{"formula": "Li3Sn", "sg": "#225", "case": "wavelength: 555, thickness: 10", "xc": "PBEsol, from the optical spectrum", "intraband plasma energy ħω_p [eV]": 5.84}
{"formula": "Li2CrF4", "sg": "#12", "xc": "r²SCAN+U", "ρ_calc [g/cm^3]": 3.02, "E_hull (compound itself excluded from the hull) [meV per atom]": 141}
{"formula": "calcite-type scandium borate", "xc": "r2SCAN", "net magnetization [μB per atom]": 0.00}
{"formula": "NaLiB12C2", "sg": "Pm", "xc": "r²SCAN, of the electrons alone, at long wavelengths", "index of refraction": 2.644, "optical anisotropy Δn": 0.448}
{"formula": "Sr2IrB", "sg": "#64", "xc": "r2SCAN", "volume [Å³ per atom]": 27.8}
{"formula": "Au2Se", "sg": "R-3m", "xc": "HSE06, on the structure from r²SCAN+rVV10, of the electrons alone, at long wavelengths", "optical birefringence from the HSE06 hybrid functional": 0.029, "refractive index n (HSE06)": 2.782}
{"formula": "Nd8Ti8O19Se9", "sg": "#123", "xc": "r2SCAN", "ρ_calc [g/cm^3]": 5.68, "E_hull (compound itself excluded from the hull) [meV per atom]": 25}
{"formula": "antifluorite rubidium oxide", "xc": "r²SCAN+rVV10", "formation energy from the elements [eV per atom]": -1.12, "experimental value": "formation enthalpy -78.9 kcal/mol (marked doubtful in source)"}